Simulation summary

nitrided SiO₂ on the (0001) and (000-1) faces of 4H-SiC, N atom (bonded to 3 Si at 1.72 to 1.73 Å; 1.0 Å into the amorphous SiO2 from the interface at the Si face (0001) of 4H-SiC) in a stack / r²SCAN ΔSCF on HSE06 geometries (remark: atoms' shifts narrowly missed their lab check; one small model of the interface) / N 1s binding energy relative to the 4H-SiC valence band maximum, calibrated to one measured line: 396.41 eV
O interstitial at an asymmetric CSL boundary in bcc Mo, Σ = 17, θ = 61.9°, boundary planes (1 -5 5)/(-7 -1 1), MLIP stability rank 13/60 (rank 1 most stable), solute coverage 0.71 atoms/nm² / PBEsol (remark: not checked against measurements) / segregation energy relative to the most stable bulk Mo site (negative = bound): -2.22 eV